First-principles data

Formula & System & Theory & Remark & Standard deviation over atoms of the initial-state W 4f shift [eV] \\
\hline
monoclinic-phase HfO2(010) capacitor with W(110) electrodes and 5.6 excess O atoms per nm² & mean line of the regular W atoms inside the electrode in a stack & PBEsol on r2SCAN geometries & one small model of the interface & 0.03 \\